Computed values

| compound | symmetry | system | method | remark | total-energy difference E − E_P-62m [meV per atom] |
|---|---|---|---|---|---|
| Zn5Ag | F-43m | - | SOGGA | doubtful | 79.23 |
| PdYMg | Pnma | - | LDA (VWN) | doubtful: it includes the strain energy of another functional's geometry | 3.79 |
| RuZrSi | Pnma | - | PET-MAD-S 1.6 (machine-learned potential) | - | 20.37 |
| KS | P63/mmc | wurtzite input cell | PET-OMat-S (machine-learned potential) | - | 646.6 |
| SnAuSc | Pnma | - | WC | doubtful: it includes the strain energy of another functional's geometry | 2.77 |
| InCa2 | I4/mmm | - | MACE-MPA-0 (machine-learned potential) | - | 24.32 |
| CaAs | P63/mmc | initially NiAs-type | r2SCAN+D3(BJ) | doubtful: it includes the strain energy of another functional's geometry | 336.9 |
| GaRhZr | P63/mmc | - | WC | doubtful: it includes the strain energy of another functional's geometry | 59.69 |
| BaSb | P63/mmc | - | DFT (LDA) | doubtful: it includes the strain energy of another functional's geometry | 347.0 |
| GaRhGd | Cmcm | - | DFT-r2SCAN | doubtful: it includes the strain energy of another functional's geometry | 13.41 |
| HfRuGe | Ima2 | - | DFT (LDA) | doubtful: it includes the strain energy of another functional's geometry | -15.49 |
| MnScGe | I4/mmm | - | PBEsol+SOC | doubtful: it includes the strain energy of another functional's geometry | 49.18 |
| SnIrHf | Pnma | - | DFT (LDA) | doubtful: it includes the strain energy of another functional's geometry | 170.1 |